Calculated properties

Co36IrB35 [P1] by r2SCAN (remark: the magnetic order is undecided) => largest atomic moment 0.88 μB, magnetisation 0.03 T, size of the spin polarisation at Fermi level 7 %